* delafossite AgInO2 (space group R-3m), +0.8% biaxial strain in the (11-20) plane: PET-OMAD-S (machine-learned potential) energy difference ΔE with respect to the unstrained lattice 1.431 meV atom⁻¹, average of the two in-plane principal stresses (tension taken as positive) 1.942 GPa
* Mg2Cd3Se3Te2 (space group R3m), under uniaxial strain of -1.2% in the [0001] direction: PBEsol energy difference ΔE with respect to the unstrained lattice 0.703 meV atom⁻¹, uniaxial normal stress (compression negative) -0.626 GPa
* BaAg2SiSe4 (space group I-42m), +1.5% (001) biaxial strain: MS-B86bl energy difference ΔE with respect to the unstrained lattice 2.422 meV atom⁻¹, average of the two in-plane principal stresses (tension taken as positive) 0.977 GPa
* InN, -1.5% (10-10) biaxial strain: r2SCAN energy difference ΔE with respect to the unstrained lattice 5.246 meV atom⁻¹, average of the two in-plane principal stresses (tension taken as positive) -3.436 GPa
* BaPbF6 (space group R-3), under +6.75% shear between [1-100] and [0001]: PBEsol energy difference ΔE with respect to the unstrained lattice 3.168 meV atom⁻¹, shear component of the stress tensor 1.010 GPa
* SnSiO4 (space group Cmmm), under uniaxial strain of +2% in the [001] direction: rigid-ion Morse (force field) energy difference ΔE with respect to the unstrained lattice 3.687 meV atom⁻¹, uniaxial normal stress (compression negative) 5.781 GPa
* PtS (space group P42/mmc), +2.25% shear strain between [110] and [001]: r2SCAN energy difference ΔE with respect to the unstrained lattice 0.856 meV atom⁻¹, shear component of the stress tensor 0.653 GPa
* AlGaN2 (space group R3m), -0.8% (0001) biaxial strain: r2SCAN energy difference ΔE with respect to the unstrained lattice 2.180 meV atom⁻¹, average of the two in-plane principal stresses (tension taken as positive) -4.057 GPa
* Al4C2SSe (space group I-4), under +1.8% shear between [100] and [001]: r2SCAN energy difference ΔE with respect to the unstrained lattice 1.598 meV atom⁻¹, shear component of the stress tensor 1.798 GPa
* KTe (space group Pbam), -0.8% biaxial strain in the (001) plane: r²SCAN+D3(BJ) energy difference ΔE with respect to the unstrained lattice 0.510 meV atom⁻¹, average of the two in-plane principal stresses (tension taken as positive) -0.299 GPa
* InS (space group Pnnm), -3% (010) biaxial strain: r2SCAN energy difference ΔE with respect to the unstrained lattice 8.628 meV atom⁻¹, average of the two in-plane principal stresses (tension taken as positive) -1.956 GPa
* GaBP2 (space group P-4m2), under uniaxial strain of +0.5% in the [001] direction: optPBE-vdW energy difference ΔE with respect to the unstrained lattice 0.220 meV atom⁻¹, uniaxial normal stress (compression negative) 0.909 GPa
* CaSr3S4 (space group P4/mmm), -1.5% (100) biaxial strain: r2SCAN energy difference ΔE with respect to the unstrained lattice 4.269 meV atom⁻¹, average of the two in-plane principal stresses (tension taken as positive) -1.763 GPa
* wurtzite BeO (space group P63mc), +3.6% shear strain between [0001] and [1-100]: Tersoff (force field) energy difference ΔE with respect to the unstrained lattice 4.895 meV atom⁻¹, shear component of the stress tensor 5.817 GPa
* CaPb2SnTe4 (space group P4/mmm), -1.2% (001) biaxial strain: TPSS energy difference ΔE with respect to the unstrained lattice 4.010 meV atom⁻¹, average of the two in-plane principal stresses (tension taken as positive) -1.500 GPa
* rock-salt CsF (space group Fm-3m), +2.25% biaxial strain in the (001) plane, other dimensions held: PET-MAD-S 1.6 (machine-learned potential) energy difference ΔE with respect to the unstrained lattice 4.777 meV atom⁻¹, average of the two in-plane principal stresses (tension taken as positive) 1.159 GPa
* VS (space group Pnma), -0.5% biaxial strain in the (001) plane: CHGNet 0.3.0 (machine-learned potential) energy difference ΔE with respect to the unstrained lattice 0.508 meV atom⁻¹, average of the two in-plane principal stresses (tension taken as positive) -1.089 GPa
* MgHgBeS3 (space group Imm2), -3% (001) biaxial strain: r2SCAN energy difference ΔE with respect to the unstrained lattice 9.501 meV atom⁻¹, average of the two in-plane principal stresses (tension taken as positive) -2.558 GPa
* Li3YSc2S3Te3 (space group P31m), -0.8% (10-10) biaxial strain: r2SCAN energy difference ΔE with respect to the unstrained lattice 0.862 meV atom⁻¹, average of the two in-plane principal stresses (tension taken as positive) -0.698 GPa
* Ca2SSe (space group R-3m), +1.5% uniaxial strain along [0001]: LDA energy difference ΔE with respect to the unstrained lattice 1.325 meV atom⁻¹, uniaxial normal stress (compression negative) 1.244 GPa
* Ag2HgGeS3Te (space group Cm), -1.5% (001) biaxial strain: SevenNet-0 (machine-learned potential) energy difference ΔE with respect to the unstrained lattice 1.046 meV atom⁻¹, average of the two in-plane principal stresses (tension taken as positive) -0.436 GPa
* CaMg2H6 (space group P4/mmm), +2.4% (110) biaxial strain: LDA energy difference ΔE with respect to the unstrained lattice 4.189 meV atom⁻¹, average of the two in-plane principal stresses (tension taken as positive) 2.569 GPa
* Al2O3 (space group R3m), -1.2% (10-10) biaxial strain: rMS-RPBEl energy difference ΔE with respect to the unstrained lattice 3.164 meV atom⁻¹, average of the two in-plane principal stresses (tension taken as positive) -4.289 GPa
* In2SeS (space group Cm), +2% axial strain along [010] at fixed cross-section: rev-vdW-DF2 energy difference ΔE with respect to the unstrained lattice 2.247 meV atom⁻¹, uniaxial normal stress (compression negative) 1.411 GPa
* CsIrTe2 (space group R-3m), +2.25% axial strain along [0001] at fixed cross-section: PBEsol energy difference ΔE with respect to the unstrained lattice 2.585 meV atom⁻¹, uniaxial normal stress (compression negative) 1.207 GPa
* GaO (space group Immm), +4.5% biaxial strain in the (001) plane: PBEsol energy difference ΔE with respect to the unstrained lattice 35.85 meV atom⁻¹, average of the two in-plane principal stresses (tension taken as positive) 9.540 GPa
* β-TeO3, under uniaxial strain of +0.8% in the [0001] direction: r²SCAN+D3(BJ) energy difference ΔE with respect to the unstrained lattice 0.495 meV atom⁻¹, uniaxial normal stress (compression negative) 1.823 GPa
* SnPbGe2Si8 (space group P1), +1.2% (010) biaxial strain: PBEsol energy difference ΔE with respect to the unstrained lattice 3.140 meV atom⁻¹, average of the two in-plane principal stresses (tension taken as positive) 1.817 GPa
* In2Si2O7 (space group C2/m), -2.4% axial strain along [010] at fixed cross-section: PBEsol energy difference ΔE with respect to the unstrained lattice 4.791 meV atom⁻¹, uniaxial normal stress (compression negative) -5.356 GPa
* rock-salt PbSe (space group Fm-3m), +2.4% biaxial strain in the (110) plane: PET-OMAD-S (machine-learned potential) energy difference ΔE with respect to the unstrained lattice 7.804 meV atom⁻¹, average of the two in-plane principal stresses (tension taken as positive) 1.785 GPa
* Al4P3As (space group I-42m), under uniaxial strain of +1.2% in the [001] direction: r2SCAN energy difference ΔE with respect to the unstrained lattice 0.865 meV atom⁻¹, uniaxial normal stress (compression negative) 1.118 GPa
* Ba2BiNbO6 (space group R-3), -1% (0001) biaxial strain: PET-OMat-S (machine-learned potential) energy difference ΔE with respect to the unstrained lattice 2.121 meV atom⁻¹, average of the two in-plane principal stresses (tension taken as positive) -2.076 GPa